DFT results

Crystal & Space group & Case & Method & Remark & Result \\
\hline
Sr2CuO2F2 & I4/mmm & - & DFT-r2SCAN & - & density of states N(E) averaged over approximately EF ± 0.2 eV 0.100 states/eV per atom \\
Al5AsSb4 & R3m & -2.4% biaxial strain in the (0001) plane & PET-MAD-S 1.6 (machine-learned potential) & - & strain energy 12.45 meV atom⁻¹; average in-plane normal stress (+ tensile, − compressive) -3.020 GPa \\
TaNb3W2C3 & P3m1, no. 156 & - & DFT-PBEsol & - & density of states N(E) averaged over approximately EF ± 0.2 eV 0.387 states/eV per atom; VRH shear modulus G 145.3 GPa; Young's modulus (Voigt–Reuss–Hill average) 369.9 GPa; C11 493.5 GPa; C12 148.9 GPa; C13 164.2 GPa \\
HgBiSbF8 & Cm, no. 8 & - & DFT-PBEsol & doubtful: the cell and its end members may not have kept one structure & mixing enthalpy with respect to C2/m HgBi2F8 and C2/m HgSb2F8 6.742 meV atom⁻¹ \\
PbZn3TeSSe2 & Cm, no. 8 & - & PET-OMat-S (machine-learned potential) & doubtful: the cell and its end members may not have kept one structure & mixing enthalpy with respect to Cmm2 PbZn3S2Se2 and Cmm2 PbZn3Te2Se2 -4.653 meV atom⁻¹ \\
BaCu2HfS4 & I222 & -1.2% uniaxial strain along [100] & DFT-r2SCAN & - & ε(0) 12.8 \\
Ba2LaTaSe6 & R-3, no. 148 & - & GAM & - & theoretical smallest direct gap 0.999 eV \\
Zn5STe4 & R3m, no. 160 & - & PET-MAD-S 1.6 (machine-learned potential) & without LO-TO splitting & highest Γ-point phonon frequency 303 cm⁻¹ \\